Computed values

| Compound | Space group | Method | Remark | Excess enthalpy over a mechanical mixture of Amm2 HfIr<sub>3</sub>Rh<sub>3</sub>As<sub>4</sub> and Amm2 HfIr<sub>3</sub>Co<sub>3</sub>As<sub>4</sub> [meV atom⁻¹] |
|---|---|---|---|---|
| HfIr<sub>3</sub>CoRh<sub>2</sub>As<sub>4</sub> | Pm, no. 6 | WC | doubtful: it includes the strain energy of another functional's geometry | 9.863 |